Calculated properties

beta-silicon carbide, vacancy-hydrogen pair (Vac_C–Hᵢ), ground-state configuration in each charge state / DD-r2SCAN (remark: not checked against measurements) / relaxation volume (charge 0) 1.4 Å³ / slope of the formation energy with tensile biaxial strain in the (001) plane (charge 0, minimum over orientations) -100 meV/% / slope of the formation energy with tensile biaxial strain in the (001) plane (charge 0, maximum over orientations) 116 meV/% / slope of the formation energy with tensile strain under uniaxial stress along [110] (charge 0, minimum over orientations) -53 meV/% / slope of the formation energy with tensile strain under uniaxial stress along [110] (charge 0, maximum over orientations) 153 meV/%